DFT results

When the (11-20) face of FeCo4Ni [P3m1] (7.4 Å film) is calculated with MEAM (force field), the surface energy is 2.1 J/m2.

We ran r2SCAN+SOC on the (11-20) surface of ScAu2AgGa2 [P-3m1] (4.4 Å film) (remark: doubtful: it includes the strain energy of another functional's geometry) and found that its surface energy is 1.0 J/m2.

We ran r2SCAN+rVV10 on the (100) surface of Sr2MnO3Cl [P4/nmm] (3.9 Å film) (remark: doubtful: the result may have an error that comes from the set-up or the analysis) and found that its largest spin moment on one atom is 3.288 μB.

When β-zinc orthoarsenite is calculated with DFT (PBEsol), the static dielectric constant is 8.

We ran DFT (r2SCAN) on a neutral vacant zinc site (VZn) (site 3 of 4) in AgCu4Zn8 [C2/m] (26-atom cell, from the pure elements) (remark: doubtful) and found that its formation energy is 1.2 eV.

When In2CS [P-4m2] is calculated with PET-OMAD-S+D3(BJ) (machine-learned potential), the volume is 20 Å³/atom.

We ran DFT (LDA) on titanium on the tin site (TiSn) (site 1 of 2) in tin(IV) sulfide [R-3m] (1 in 12) and found that its substitution energy is -2.2 eV.

When Cd3Zn5S2Te6 [Cm] is calculated with DFT (r2SCAN), the lattice constant a is 29.19 Å, the lattice constant b is 4.307 Å and the lattice constant c is 7.515 Å.